* gas-phase reaction RhCp(CO)(PF3) → RhCp(PF3) + CO: a collision-limit estimate on ωB97M(2)//PBE0-D3(BJ) (remark: not checked against measurements; a ground state's spin is unsure) log10 of an upper bound on the high-pressure rate constant in s⁻¹ (200 °C) -8.8, log10 of an upper bound on the high-pressure rate constant in s⁻¹ (300 °C) -4.1, log10 of an upper bound on the high-pressure rate constant in s⁻¹ (400 °C) -0.8
* gas-phase reaction ZrFCl3 → ZrFCl2 + Cl: a collision-limit estimate on ωB97M(2)//PBE0-D3(BJ) (remark: not checked against measurements) log10 of an upper bound on the high-pressure rate constant in s⁻¹ (200 °C) -35.5, log10 of an upper bound on the high-pressure rate constant in s⁻¹ (300 °C) -26.4, log10 of an upper bound on the high-pressure rate constant in s⁻¹ (400 °C) -19.9
* gas-phase reaction YCl2(NiPr2) → YCl2 + NiPr2: a collision-limit estimate on r2SCAN-D4//PBE0-D3(BJ) (remark: not checked against measurements) log10 of an upper bound on the high-pressure rate constant in s⁻¹ (200 °C) -20.3, log10 of an upper bound on the high-pressure rate constant in s⁻¹ (300 °C) -13.3, log10 of an upper bound on the high-pressure rate constant in s⁻¹ (400 °C) -8.4
* gas-phase reaction WCl(OH)5 → WCl(OH)4 + OH: a collision-limit estimate on r2SCAN-D4//PBE0-D3(BJ) (remark: not checked against measurements) log10 of an upper bound on the high-pressure rate constant in s⁻¹ (200 °C) -18.1, log10 of an upper bound on the high-pressure rate constant in s⁻¹ (300 °C) -11.8, log10 of an upper bound on the high-pressure rate constant in s⁻¹ (400 °C) -7.4
* the gas-phase reaction SiI(NMe2)3 → Si(NMe2)3 + I: a collision-limit estimate on PBE0-D3(BJ) (remark: not checked against measurements) log10 of an upper bound on the high-pressure rate constant in s⁻¹ (200 °C) -19.8, log10 of an upper bound on the high-pressure rate constant in s⁻¹ (300 °C) -13.3, log10 of an upper bound on the high-pressure rate constant in s⁻¹ (400 °C) -8.8
* gas-phase reaction W(NtBu)2(OiPr)2 → W(NtBu)2(OiPr) + OiPr: a collision-limit estimate on PBE0-D3(BJ) (remark: not checked against measurements) log10 of an upper bound on the high-pressure rate constant in s⁻¹ (200 °C) -25.0, log10 of an upper bound on the high-pressure rate constant in s⁻¹ (300 °C) -16.9, log10 of an upper bound on the high-pressure rate constant in s⁻¹ (400 °C) -11.2
* gas-phase reaction GaF3(SMe2) → GaF3 + Me2S: a collision-limit estimate on ωB97M-V//PBE0-D3(BJ) (remark: not checked against measurements) log10 of an upper bound on the high-pressure rate constant in s⁻¹ (200 °C) 3.6, log10 of an upper bound on the high-pressure rate constant in s⁻¹ (300 °C) 6.0, log10 of an upper bound on the high-pressure rate constant in s⁻¹ (400 °C) 7.7
* the gas-phase reaction IrI4 → IrI3 + I: a collision-limit estimate on PBE0-D3(BJ) (remark: not checked against measurements; a ground state's spin is unsure) log10 of an upper bound on the high-pressure rate constant in s⁻¹ (200 °C) -1.4, log10 of an upper bound on the high-pressure rate constant in s⁻¹ (300 °C) 1.8, log10 of an upper bound on the high-pressure rate constant in s⁻¹ (400 °C) 4.0